{"formula": "V3Cr2Se6", "sg": "No. 146", "xc": "r2SCAN", "calculated bandgap energy [eV]": 0.35}
{"formula": "K2NiF4-type dibarium stannate", "xc": "G₀W₀@r2SCAN", "calculated difference between the direct and fundamental G0W0 band gaps without excitonic effects [eV]": 0.38}
{"formula": "CrMn2Mg2LiO8", "sg": "No. 8", "xc": "r2SCAN+U", "crystal density [g/cc]": 4.05}
{"formula": "CoAgCs3O4", "sg": "No. 71", "xc": "r2SCAN", "crystal density [g/cc]": 4.40, "energy relative to the most stable decomposition products [meV/atom]": 43, "cohesive energy per atom [eV per atom]": 3.56}